We ran r2SCAN on monoclinic (P21/c) HfO₂ where Gd occupies 6.25% of the cation sites and F occupies 3.12% of the anion sites (unstressed, disorder represented by a single Hf₃₀Gd₂O₆₂F₂ quasirandom cell) (remark: not checked against measurements) and found that its mean optical permittivity is 4.46.

We ran PBEsol on tetragonal (P42/nmc) ZrO2 with Sm on 12.5% of the cation sites and compensating vacancies on 3.12% of the O sites (stress-free, one quasi-random Zr28Sm4O62 cell) (remark: not checked against measurements; the tetragonal cell is distorted, and is tetragonal only on average; the cell is held, and may deform if free) and found that its mean optical permittivity is 5.42.

When P42/nmc tetragonal ZrO₂ containing 12.5% cerium on the metal sites (Zr₂₈Ce₄O₆₄ SQS supercell, one configuration, matched to the polar phase's (111) plane at -2% biaxial strain, own lowest-energy orientation) is calculated with r2SCAN+rVV10 (remark: not checked against measurements), the mean optical permittivity is 5.34.

We ran r2SCAN on P42/nmc tetragonal Hf₀.₅Zr₀.₅O₂ containing 3.12% silicon on the metal sites (unstressed, disorder represented by a single Zr₁₆Hf₁₅SiO₆₄ quasirandom cell) (remark: not checked against measurements; the tetragonal cell is distorted, and is tetragonal only on average) and found that its mean optical permittivity is 4.82.

We ran r2SCAN on Tm-doped monoclinic HfO₂ (P21/c) with Tm on 12.5% of cation sites and charge-compensating vacancies on 3.12% of O sites (unstressed, disorder represented by a single Hf₂₈Tm₄O₆₂ quasirandom cell) (remark: not checked against measurements) and found that its mean optical permittivity is 4.43.

When t-phase HfO₂ (P42/nmc) with 3.12% Ca (cation-site basis) and 1.56% compensating O vacancies (O-site basis) (Hf₃₁CaO₆₃ SQS supercell, one configuration, matched to the polar phase's (111) plane at +3% biaxial strain, own lowest-energy orientation) is calculated with PBEsol (remark: not checked against measurements; the tetragonal cell is distorted, and is tetragonal only on average), the mean optical permittivity is 5.06.

We ran r2SCAN+rVV10 on monoclinic (P21/c) Hf0.5Zr0.5O2 with V on 12.5% of the cation sites and compensating vacancies on 3.12% of the cation sites (stress-free, one quasi-random Zr14Hf13V4O64 cell) (remark: not checked against measurements) and found that its mean optical permittivity is 4.98.

We ran r2SCAN+rVV10 on monoclinic (P21/c) ZrO2 with Se on 1.56% of the anion sites (unstrained Zr₃₂O₆₃Se supercell) (remark: not checked against measurements) and found that its mean optical permittivity is 5.07.

When the tetragonal (P42/nmc) phase of Hf₀.₅Zr₀.₅O₂ with cation-site Gd on 3.12% of cation sites and anion-site F on 1.56% of anion sites (unstressed, disorder represented by a single Zr₁₆Hf₁₅GdO₆₃F quasirandom cell) is calculated with HSE06 (remark: not checked against measurements), the mean optical permittivity is 4.55.

When m-phase Hf₀.₅Zr₀.₅O₂ (P21/c) containing lutetium at 3.12% and tantalum at 3.12% of all cations (unstressed, disorder represented by a single Hf₁₅Zr₁₅LuTaO₆₄ quasirandom cell) is calculated with PBEsol (remark: not checked against measurements), the mean optical permittivity is 5.14.

We ran PBEsol on P21/c ZrO₂ co-doped with 6.25% Al and 3.12% Si on the cation sublattice, charge-compensated by vacancies on 1.56% of O sites (unstressed, disorder represented by a single Zr₂₉Al₂SiO₆₃ quasirandom cell) (remark: not checked against measurements) and found that its mean optical permittivity is 5.09.

When m-phase Hf₀.₅Zr₀.₅O₂ (P21/c) containing scandium at 6.25% and tantalum at 6.25% of all cations (unstressed, disorder represented by a single Hf₁₄Zr₁₄Sc₂Ta₂O₆₄ quasirandom cell) is calculated with r2SCAN+rVV10 (remark: not checked against measurements), the mean optical permittivity is 4.78.

When tetragonal P42/nmc ZrO₂ with Ba and Nb substituting 3.12% and 6.25% of the cations, respectively (unstressed, disorder represented by a single Zr₂₉Nb₂BaO₆₄ quasirandom cell) is calculated with r2SCAN (remark: not checked against measurements; the tetragonal cell is distorted, and is tetragonal only on average; the cell is held, and may deform if free), the mean optical permittivity is 5.10.

We ran PBEsol on P42/nmc tetragonal HfO₂ containing 6.25% silicon on the metal sites (Hf₃₀Si₂O₆₄ SQS supercell, one configuration, matched to the polar phase's (001) plane at +2% biaxial strain, own lowest-energy orientation) (remark: not checked against measurements; the tetragonal cell is distorted, and is tetragonal only on average) and found that its mean optical permittivity is 4.90.

When Sc-doped monoclinic Hf₀.₅Zr₀.₅O₂ (P21/c) with Sc on 6.25% of cation sites and charge-compensating vacancies on 1.56% of O sites (unstressed, disorder represented by a single Hf₁₅Zr₁₅Sc₂O₆₃ quasirandom cell) is calculated with r2SCAN (remark: not checked against measurements), the mean optical permittivity is 4.66.

When tetragonal (P42/nmc) ZrO2 with Lu on 6.25% of the cation sites and compensating vacancies on 1.56% of the O sites (clamped to the polar phase's (001) plane at 0% biaxial strain, in its own lowest orientation, one quasi-random Zr30Lu2O63 cell) is calculated with r2SCAN+rVV10 (remark: not checked against measurements), the mean optical permittivity is 5.01.

When tetragonal (P42/nmc) Hf0.5Zr0.5O2 with S on 3.12% of the anion sites (unstressed, disorder represented by a single Hf₁₆Zr₁₆O₆₂S₂ quasirandom cell) is calculated with PBEsol (remark: not checked against measurements; the tetragonal cell is distorted, and is tetragonal only on average; the cell is held, and may deform if free), the mean optical permittivity is 5.53.

When Hf₀.₅Zr₀.₅O₂ (polar orthorhombic, No. 29) doped with Al and W on 6.25% and 3.12% of the cation sites respectively (unstressed, disorder represented by a single Zr₁₅Hf₁₄Al₂WO₆₄ quasirandom cell) is calculated with HSE06 (remark: not checked against measurements), the mean optical permittivity is 4.50.

When monoclinic (P21/c) HfO2 with Pb on 6.25% of the cation sites and compensating vacancies on 3.12% of the O sites (stress-free, one quasi-random Hf30Pb2O62 cell) is calculated with LDA (remark: not checked against measurements), the mean optical permittivity is 5.17.

We ran r2SCAN on monoclinic (P21/c) ZrO2 with N on 1.56% of the anion sites and F on 1.56% of the anion sites (stress-free, Zr32O62NF cell) (remark: not checked against measurements) and found that its mean optical permittivity is 4.87.

We ran LDA on monoclinic (P21/c) Hf0.5Zr0.5O2 with Te on 12.5% of the cation sites (stress-free, one quasi-random Hf14Zr14Te4O64 cell) (remark: not checked against measurements) and found that its mean optical permittivity is 5.45.

When tetragonal (P42/nmc) Hf0.5Zr0.5O2 with Ba on 6.25% of the cation sites and compensating vacancies on 3.12% of the O sites (stress-free, one quasi-random Hf15Zr15Ba2O62 cell) is calculated with LDA (remark: not checked against measurements; the tetragonal cell is distorted, and is tetragonal only on average), the mean optical permittivity is 5.26.

When monoclinic (P21/c) Hf0.5Zr0.5O2 with La on 6.25% of the cation sites, Ge on 3.12% of the cation sites and compensating vacancies on 1.56% of the O sites (stress-free, one quasi-random Zr15Hf14La2GeO63 cell) is calculated with PBEsol (remark: not checked against measurements), the mean optical permittivity is 5.10.

When orthorhombic Pca2₁ Hf₀.₇₅Zr₀.₂₅O₂ (unstressed, disorder represented by a single Hf₂₄Zr₈O₆₄ quasirandom cell) is calculated with PBEsol (remark: not checked against measurements), the mean optical permittivity is 5.23.

When monoclinic HfO₂ (space group P21/c) in which strontium substitutes for 6.25% of the cations, filling one by one consecutive cation layers normal to b of the polar phase, and 3.12% of the oxygen sites are left empty to compensate (unstrained Hf₃₀Sr₂O₆₂ supercell) is calculated with HSE06 (remark: not checked against measurements), the mean optical permittivity is 4.15.

When tetragonal (P42/nmc) Hf0.5Zr0.5O2 with S on 6.25% of the anion sites (unstressed, disorder represented by a single Hf₁₆Zr₁₆O₆₀S₄ quasirandom cell) is calculated with LDA (remark: not checked against measurements; the tetragonal cell is distorted, and is tetragonal only on average), the mean optical permittivity is 5.80.

We ran LDA on P42/nmc tetragonal ZrO₂ containing 6.25% silicon on the metal sites (unstressed, disorder represented by a single Zr₃₀Si₂O₆₄ quasirandom cell) (remark: not checked against measurements) and found that its mean optical permittivity is 5.46.

We ran LDA on polar orthorhombic (Pca21) Hf0.5Zr0.5O2 with Gd on 12.5% of the cation sites and compensating vacancies on 3.12% of the O sites (stress-free, one quasi-random Hf14Zr14Gd4O62 cell) (remark: not checked against measurements) and found that its mean optical permittivity is 5.18.

When P42/nmc tetragonal Hf₀.₅Zr₀.₅O₂ containing 37.5% cerium on the metal sites (unstressed, disorder represented by a single Ce₁₂Hf₁₀Zr₁₀O₆₄ quasirandom cell) is calculated with r2SCAN+rVV10 (remark: not checked against measurements; the tetragonal cell is distorted, and is tetragonal only on average), the mean optical permittivity is 5.73.

We ran PBEsol on t-phase ZrO₂ (P42/nmc) with 6.25% Er (cation-site basis) and 1.56% compensating O vacancies (O-site basis) (Zr₃₀Er₂O₆₃ SQS supercell, one configuration, matched to the polar phase's (001) plane at 0% biaxial strain, own lowest-energy orientation) (remark: not checked against measurements) and found that its mean optical permittivity is 5.46.

When tetragonal (P42/nmc) ZrO2 with Sc on 12.5% of the cation sites and compensating vacancies on 3.12% of the O sites (stress-free, one quasi-random Zr28Sc4O62 cell) is calculated with r2SCAN (remark: not checked against measurements), the mean optical permittivity is 4.99.

When the polar Pca2₁ phase of HfO₂ with 6.25 cat.% Sn (unstressed, disorder represented by a single Hf₃₀Sn₂O₆₄ quasirandom cell) is calculated with PBEsol (remark: not checked against measurements), the mean optical permittivity is 5.14.